[HSE06] Ag-Cu compound Ag₄Cu [C2/c]: calculated energy band gap = 0.00 eV
[HSE06+D3] AsSSi [P-1], nanosheet, 1L: calculated energy band gap = 2.50 eV
[HSE06] barium silver iodide (BaAgI₃) [C2/m], (001)-oriented surface, t_film = 20.3 Å: calculated energy band gap = 3.71 eV
[HSE06] LiCdInSe3 [Cm]: calculated energy band gap = 2.01 eV
[HSE06] Ti2GeSi3 [Pmm2], (110) surface, 9.0 Å film: calculated energy band gap = 0.00 eV
[r2SCAN] W-Ir-Co compound WIrCo₂, film with its surfaces parallel to the (010) planes, t_film ≈ 9 Å, surface ∥ parent {10-10}_hex: calculated energy band gap = 0.00 eV
[HISS] Y2IrIn [P4/mmm], (110) surface, 7.3 Å film: calculated energy band gap = 0.00 eV
[HSE06] NiAs-type IrSn(100) surface, t_film = 10.0 Å: calculated energy band gap = 0.00 eV